A-type lanthanum oxide, copper substituting for lanthanum, charge -1, spin 1/2, about Cs symmetry, nucleus: Cu with 4 O at 1.93 to 2.12 Å and 2 La at 3.20 Å, part of the defect and with the most spin
functional: PBEsol on HSE06 geometries
remark: transition-metal guests' couplings missed their lab check; the orbital term is left out, and may be large
dipolar ⁶³Cu hyperfine coupling A_dip (A∥ = A_iso + 2A_dip): -202 MHz